Computed values

Q: What does LC-ωPBE give for a Si dangling bond back-bonded to three O atoms near the SiO2/Si(110) interface (4.3 Å into the amorphous SiO2 from interface 2, total charge 0, reaction: Si• + HF → Si-F + H) (remark: one path at one site in one model; the released atom ends up bonded, not free; may include a change elsewhere in the stack; not checked against measurements)?
A: The transition-state energy relative to the isolated neutral dangling bond and gas-phase HF is 0.90 eV and the ΔE(∞), reactants and products each at infinite separation is -1.04 eV.